Calculated properties

Au6 cluster on freestanding monolayer MoS$_{2}$ with one in 16 top S atoms missing (unreacted with the surface) was studied in HSE06+D3(BJ)//r2SCAN+rVV10 (remark: the same calculation in r2SCAN+rVV10 missed its lab check; only one of the forms has an atom in the vacancy; the flat form isn't level), where its energy of the heaped or upright form less the flat-lying form equals -1.50 eV.
Within PBEsol, a 5-atom Ti cluster on bare TiN(111), ending in Ti (unreacted with the surface) (remark: the same calculation in r2SCAN+rVV10 missed its lab check; includes a change of the slab's own moment; the slab's magnetism may be an artefact) is found to have an energy of the heaped or upright form less the flat-lying form of 1.35 eV.
Within r2SCAN+rVV10, a 4-atom Re cluster on bare α-Al2O3(0001) (unreacted with the surface) (remark: this method missed its lab check; the flat form isn't level) is found to have an energy of the heaped or upright form less the flat-lying form of 0.38 eV.